PBEsol gives Fe6GaSn in P-6m2, #187 a formation energy per atom of 0.0 eV per atom.
r2SCAN gives H2GeMoO6 in R-3, #148 a formation energy per atom of -1.3 eV per atom.
PBE gives Pb4Nb2O9 in P-3m1 a formation energy per atom of -1.8 eV per atom.
LAK predicts that BaNbO2S in P4/mmm has a formation energy per atom of -2.4 eV per atom.
PBEsol predicts that La2NiVO6 in P4/mmm, #123 has a formation energy per atom of -2.6 eV per atom.
PBE+U predicts that K2Ag4Co2O5 in P21/c, #14 has a formation energy per atom of -0.8 eV per atom.
PBEsol gives A-gadolinium oxide a formation energy per atom of -3.5 eV per atom. Experiment gives Gd2O3 (Ia-3) a formation enthalpy of -1819.6 kJ/mol (298.15 K).
PET-OMat-S (machine-learned potential) predicts that AuGa2 in P-3m1, #164 has a formation energy per atom of -0.1 eV per atom.
PBEsol gives a two-dimensional crystal of HfSnTe4 (remark: doubtful: it includes the strain energy of another functional's geometry) a formation energy per atom of -0.4 eV per atom.
PET-OMat-S (machine-learned potential) predicts that Na4BN2Cl in P4/mmm has a formation energy per atom of -0.7 eV per atom.
PBEsol gives LaVTaO6 in P312, #149 (remark: doubtful: it includes the strain energy of another functional's geometry) a formation energy per atom of -3.0 eV per atom.
optB88-vdW predicts that ordered In0.5Al1.5O3 in R3, #146 (remark: doubtful: it includes the strain energy of another functional's geometry) has a formation energy per atom of -2.9 eV per atom.
RPBE predicts that Ba2TiSnSe6 in P4/mmm (remark: doubtful: it includes the strain energy of another functional's geometry) has a formation energy per atom of -1.0 eV per atom.
r2SCAN gives Li2Cl3 in R-3c (remark: doubtful: it includes the strain energy of another functional's geometry) a formation energy per atom of -1.4 eV per atom.
PBE gives L11 NiCu a formation energy per atom of 0.0 eV per atom.
MACE-MPA-0 (machine-learned potential) gives 4H-silicon carbide (starting from P63mc structure 2) a formation energy per atom of -0.3 eV per atom. Measurements on it find a formation enthalpy of -66.6 kJ/mol (4H).
PBE gives Pb3Hg3S2Se4 in P4mm, #99 a formation energy per atom of -0.3 eV per atom.
PBE gives tin dioxide (SnO2) in P63/mmc, #194 a formation energy per atom of -1.0 eV per atom. Experimentally, SnO2 (cassiterite, P42/mnm) has a formation enthalpy of -581 kJ/mol (298 K).
PBE gives ordered LiMg0.5Cd0.5 in Fm-3m, #225 a formation energy per atom of -0.2 eV per atom.
PET-MAD-S 1.6 (machine-learned potential) gives SrTl in Pm-3m, #221 a formation energy per atom of -0.5 eV per atom.
PBEsol predicts that Ti5Sn3 in P63/mcm has a formation energy per atom of -0.4 eV per atom.
PBEsol gives hafnium oxide (HfO2) in I4/m, #87 (remark: doubtful) a formation energy per atom of -3.5 eV per atom. When HfO2 (phase not stated) is measured, the formation enthalpy is -1140 kJ/mol (298 K).
PET-MAD-S 1.6 (machine-learned potential) gives ordered W0.25Mo0.75 in P4/mmm, #123 a formation energy per atom of 0.0 eV per atom.
BLYP predicts that Sb4Al2N3As3 in P3m1, #156 (remark: doubtful: it includes the strain energy of another functional's geometry) has a formation energy per atom of 0.2 eV per atom.